Computed values

Compound & Symmetry & Theory & Elastic Debye temperature [K] \\
\hline
VGeO4 & I41md & PBEsol & 725.2 \\
Ga3NPSb & #8 & MACE-MPA-0 (machine-learned potential) & 291.6 \\
Ba6ScPbO2 & #225 & PBEsol & 190.9 \\
Ag2Ga2SeTe3 & #5 & r2SCAN & 190.3 \\
AgAuSn2Sb2 & #29 & PET-MAD-S 1.6 (machine-learned potential) & 147.5 \\
Cd4Hg2Se5Te & Cm & Stillinger-Weber (force field) & 210.2 \\
Pd5Ag3 & #65 & HSE06 & 264.7 \\
Y2ZrCo2 & Immm & PBEsol & 289.3 \\